DFT results

Within r²SCAN+rVV10, a (110) superlattice of rutile TiO2 and GeO2 (1 and 1 cation planes in turn, stress-free) (remark: not checked against measurements) is found to have an energy with respect to 0.5 rutile TiO2 + 0.5 rutile GeO2 of 39.3 meV per formula unit.